DFT results

Compound & Case & Functional & Remark & log10 of the forward rate coefficient in s⁻¹ at 200 °C & log10 of the forward rate coefficient in s⁻¹ at 300 °C & log10 of the forward rate coefficient in s⁻¹ at 400 °C & Common logarithm of the rate constant of the back reaction in s⁻¹ per site, at 300 °C and unit coverages \\
\hline
cyclo[CCHCHCHCH]* + * → cyclo[CCCHCHCH]* + H* over Mo(110) & - & harmonic transition-state theory on RPBE//rev-vdW-DF2 & - & 8.1 & 9.0 & 9.7 & 3.8 \\
the reaction Zn(acac)* → Zn* + acac* on Ru(0001) & acac: acetylacetonate & harmonic transition-state theory on rev-vdW-DF2 & this method missed its lab check on barriers; the saddle has no imaginary mode on a rigid slab & 11.2 & 11.4 & 11.6 & 9.2 \\